Calculated properties

| crystal | case | theory | remark | stable charge across the gap of amorphous InGaZnO4 [e] |
|---|---|---|---|---|
| substitutional C on an O site with added F near the amorphous HfO2/amorphous InGaZnO4 interface | d_int = 0.9 Å (in a-InGaZnO4, from interface #1) | HSE06 | one site in one model; shallow levels aren't counted; includes a wider rearrangement of the stack | 5 |
| an O vacancy with added S near the interface of amorphous SiO2 on amorphous InGaZnO4 | 1.6 Å into the amorphous SiO2 from interface 1 | TASK | one site in one model; shallow levels aren't counted | 0.00 |